DFT results

With DD-r2SCANH with spin-orbit coupling, we obtain for ordered In₀.₅Ga₀.₅AlO₃ (C2/c, #15) an excess of the least direct gap over the band gap by DD-r2SCANH of 0.00 eV.

Calculations on cubic Na₂WO₄ with DD-r2SCANH with spin-orbit coupling yield an excess of the least direct gap over the band gap by DD-r2SCANH of 0.00 eV.

With DD-r2SCANH with spin-orbit coupling, we obtain for MgInGaO₄ (R3m, #160) an excess of the least direct gap over the band gap by DD-r2SCANH of 0.16 eV.

With DD-r2SCANH with spin-orbit coupling, we obtain for TlAgTi₄(PO₄)₆ (R3̄, #148) an excess of the least direct gap over the band gap by DD-r2SCANH of 0.02 eV.

With DD-r2SCANH with spin-orbit coupling, we obtain for spinel ZnGa₂O₄ an excess of the least direct gap over the band gap by DD-r2SCANH of 0.18 eV.

Calculations on triclinic NbS₃ with DD-r2SCANH with spin-orbit coupling yield an excess of the least direct gap over the band gap by DD-r2SCANH of 0.29 eV.

Calculations on CaAu₂O₄ (I4₁/a, #88) with DD-r2SCANH with spin-orbit coupling yield an excess of the least direct gap over the band gap by DD-r2SCANH of 0.00 eV.

Calculations on NbO₂F (Cc, #9) with DD-r2SCANH with spin-orbit coupling yield an excess of the least direct gap over the band gap by DD-r2SCANH of 0.00 eV.

Calculations on Sr₂Zr₇O₁₆ (R3̄, #148) with DD-r2SCANH with spin-orbit coupling yield an excess of the least direct gap over the band gap by DD-r2SCANH of 0.17 eV.

With DD-r2SCANH with spin-orbit coupling, we obtain for Cd2P2Se6 (R-3) an excess of the least direct gap over the band gap by DD-r2SCANH of 0.09 eV.

Calculations on ordered Sn₀.₅Ge₀.₅O₂ (P2₁/c, #14) with DD-r2SCANH with spin-orbit coupling yield an excess of the least direct gap over the band gap by DD-r2SCANH of 0.00 eV.

With DD-r2SCANH, we obtain for SmGeO (R-3m) (remark: 4f levels left out) an excess of the least direct gap over the band gap by DD-r2SCANH of 0.56 eV.

With DD-r2SCANH with spin-orbit coupling, we obtain for TlInS₂-III an excess of the least direct gap over the band gap by DD-r2SCANH of 1.16 eV.

Calculations on NaCd₂InTe₄ (I4̄2m, #121) with DD-r2SCANH with spin-orbit coupling yield an excess of the least direct gap over the band gap by DD-r2SCANH of 0.00 eV.

With DD-r2SCANH with spin-orbit coupling, we obtain for Cd2GeSiP4 (I-4) an excess of the least direct gap over the band gap by DD-r2SCANH of 0.00 eV.

With DD-r2SCANH, we obtain for ErAgW₂O₈ (C2/m, #12) (remark: 4f levels left out) an excess of the least direct gap over the band gap by DD-r2SCANH of 0.02 eV.

Calculations on Sr₆YAl(BO₃)₆ (R3̄, #148) with DD-r2SCANH with spin-orbit coupling yield an excess of the least direct gap over the band gap by DD-r2SCANH of 0.02 eV.

With DD-r2SCANH, we obtain for H₅BNCl (Cmc2₁, #36) an excess of the least direct gap over the band gap by DD-r2SCANH of 0.19 eV.

Calculations on BaZr(AsO₄)₂ (C2/m, #12) with DD-r2SCANH with spin-orbit coupling yield an excess of the least direct gap over the band gap by DD-r2SCANH of 0.00 eV.

With DD-r2SCANH with spin-orbit coupling, we obtain for KGaTe2 (I-42d) an excess of the least direct gap over the band gap by DD-r2SCANH of 0.00 eV.

With DD-r2SCANH with spin-orbit coupling, we obtain for ordered Hf₀.₂₅Zr₀.₇₅O₂ (P1, #1) an excess of the least direct gap over the band gap by DD-r2SCANH of 0.05 eV.

Calculations on Sr₂NbO₄Cl (Pbcm, #57) with DD-r2SCANH with spin-orbit coupling yield an excess of the least direct gap over the band gap by DD-r2SCANH of 0.01 eV.

Calculations on defect chalcopyrite HgGa₂S₄ (I4̄, #82) with DD-r2SCANH with spin-orbit coupling yield an excess of the least direct gap over the band gap by DD-r2SCANH of 0.00 eV.

Calculations on LaGaSe₂ (Pm, #6) with DD-r2SCANH with spin-orbit coupling yield an excess of the least direct gap over the band gap by DD-r2SCANH of 0.73 eV.